| compound | functional | site-to-nucleus distance of the largest interstitial site [Å] |
|---|---|---|
| Σ49 (9-14)[11-2] symmetric tilt grain boundary in fcc Ir | r2SCAN meta-GGA | 2.30 |